DFT results

[a mean-field microkinetic model on r2SCAN+rVV10//rev-vdW-DF2 (worse than guessing on published processes)] thermal atomic layer deposition of CoSi₂ from Co₂(CO)₈ followed by SiH₂I₂ on the Si-terminated CoSi₂(111) surface, doses: 10 Pa for 2 s then 100 Pa for 10 s, with 5 s purges (remark: this model missed its lab check; growth from the precursor alone may be false; the model has no sink for the precursor's carbon, so any that stays limits growth; unlimited, CVD-like growth from an endless supply of gas, off the film's composition, with solid C favoured): net Co growth per cycle at 400 °C = 6.8 atoms/nm², net Si growth per cycle at 400 °C = 0.62 atoms/nm²
[a mean-field microkinetic model on optB88-vdW//rev-vdW-DF2 (worse than guessing on published processes)] Co(acac)3/Si₃H₈ thermal ALD process for CoSi on CoSi(100) with mixed Co/Si termination, doses: 10 Pa for 2 s then 100 Pa for 10 s, with 5 s purges, acac: acetylacetonate (remark: this model missed its lab check; the model has no sink for the precursor's carbon, so any that stays limits growth; no growth of CoSi, with solid SiO2 favoured; that may be false, as this functional puts deposition too far uphill; not yet steady): net Co growth per cycle at 100 °C = 0.00 atoms/nm², net Si growth per cycle at 100 °C = 0.00 atoms/nm²